Calculated properties

r2SCAN meta-GGA gives NaYZn2F8 (I422) an effective mass of conduction electrons within the a–b plane of 0.60 m₀ and an electron mass parallel to the c-axis of 0.57 m₀.
r2SCAN+rVV10 predicts that AgBrF3 (P1) has an electron effective mass at 3° from [1−10] of 0.81 m₀ and an electron mass 8° off the c-axis of 12 m₀.
r2SCAN+U gives PbAc2NiO6 (C2/m) an electron mass parallel to the b-axis of 0.39 m₀, an effective electron mass at 27° to the ab-plane normal of 0.46 m₀ and an electron effective mass at 7° from [10−1] of 0.50 m₀.
r2SCAN meta-GGA gives KTaMoO6 (P3) an effective mass of conduction electrons within the a–b plane of 8.7 m₀ and an electron mass parallel to the c-axis of 41 m₀.
r2SCAN+rVV10 gives CsAg2SbSe4 (I222) an a-axis electron effective mass of 0.65 m₀, an electron mass parallel to the c-axis of 0.69 m₀ and an electron mass parallel to the b-axis of 0.87 m₀.
r2SCAN+rVV10 predicts that boyleite (ZnSO4·4H2O) has an electron mass 17° off the c-axis of 0.48 m₀, an electron effective mass at 17° from the normal to the bc plane of 0.49 m₀ and an electron mass parallel to the b-axis of 0.50 m₀.
r2SCAN+U gives AcUZrO6 (P-31c) an effective mass of conduction electrons within the a–b plane of 5.2 m₀ and an electron mass parallel to the c-axis of 30 m₀.
r2SCAN+U gives ZnMnCr2O6 (R3) an effective mass of conduction electrons within the a–b plane of 5.1 m₀ and an electron mass parallel to the c-axis of 2.9 m₀.
r2SCAN meta-GGA gives Y12Si5S28 (P1) an electron effective mass at 8° from [1−1−1] of 1.4 m₀, an electron effective mass at 20° from [11−1] of 1.9 m₀ and an electron effective mass at 9° from [1−11] of 4.6 m₀.
r2SCAN meta-GGA gives Rb2W3O9(TeO3) (P31c) an effective mass of conduction electrons within the a–b plane of 2.5 m₀.
r2SCAN meta-GGA gives ferric iodate (Fe(IO3)3) (P63) an effective mass of conduction electrons within the a–b plane of 22 m₀ and an electron mass parallel to the c-axis of 13 m₀.
r2SCAN+rVV10 gives Er7FeI12 (R-3) an effective mass of conduction electrons within the a–b plane of 5.8 m₀ and an electron mass parallel to the c-axis of 2.5 m₀.